{"formula": "fluorite CoSi₂ Σ11 (113)[11̄0] symmetric tilt boundary with Al replacing Co", "case": "1.07 solute atoms per nm²", "xc": "r²SCAN", "minimum Al-Co distance [Å]": 2.50, "minimum Al-Si distance [Å]": 2.51, "expansion normal to the boundary relative to the clean boundary [Å]": 0.08}